Computed values

ωB97M-V//ωB97X-D3(BJ) gives gas-phase bond cleavage in CF3CHF⁻ yielding C2HF3 + F⁻ (parent molecule: 1,2,2,2-tetrafluoroethyl radical) (remark: not checked against measurements) an energy of dissociation at 0 K of 1.07 eV.

ωB97M-V//ωB97X-D3(BJ) predicts that the gas-phase dissociation BMe2(OH2)⁺ → BMe2 + H2O⁺ (remark: not checked against measurements) has an energy of dissociation at 0 K of 8.18 eV.

ωB97M-V//ωB97X-D3(BJ) gives the gas-phase dissociation SbH2(vinyl)⁻ → SbH2⁻ + C2H3 (remark: not checked against measurements; the ion is at best metastable) an energy of dissociation at 0 K of 0.87 eV.

ωB97M-V//ωB97X-D3(BJ) gives the reaction RuCl2(CO)4⁺(g) → RuCl(CO)4(g) + Cl⁺(g) (remark: not checked against measurements) an energy of dissociation at 0 K of 7.02 eV.

ωB97M-V//ωB97X-D3(BJ) gives the gas-phase dissociation TiMeCl3⁻ → TiCl3 + CH3⁻ (remark: not checked against measurements) an energy of dissociation at 0 K of 4.52 eV.

ωB97M-V//ωB97X-D3(BJ) gives the gas-phase dissociation GaHMeCl⁻ → GaHMe⁻ + Cl (remark: not checked against measurements) an energy of dissociation at 0 K of 4.14 eV.

ωB97M-V//ωB97X-D3(BJ) gives the gas-phase dissociation Ti(C5Me5)(OMe)2⁻ → Ti(OMe)2⁻ + C5Me5 (remark: not checked against measurements; a ground state's spin is unsure; more diffuse functions might bind the anion more; the ion is at best metastable) an energy of dissociation at 0 K of 3.26 eV.

ωB97M-V//ωB97X-D3(BJ) gives the gas-phase dissociation SnCl4(SMe2)⁻ → SnCl4⁻ + Me2S (remark: not checked against measurements) an energy of dissociation at 0 K of 0.34 eV.